First-principles data

Y₂Cu₄GaSi₃ in P4̄m2
functional: DFT-r2SCAN
ħω_p (intraband, unscreened): 5.00 eV
smallest principal Drude plasma energy ħω_p: 4.49 eV
ħω of the lowest plasmon: 15.57 eV
solar absorptance of an opaque sample: 43 %
T_lum (film thickness 10 nm): 25 %
hyperbolic window width: 0.00 eV

Ti₃Rh₂IrGa₃ in P6̄2m
functional: DFT-r2SCAN
ħω_p (intraband, unscreened): 2.68 eV
smallest principal Drude plasma energy ħω_p: 1.85 eV
ħω of the lowest plasmon: 13.78 eV
solar absorptance of an opaque sample: 49 %
T_lum (film thickness 10 nm): 19 %
hyperbolic window width: 0.00 eV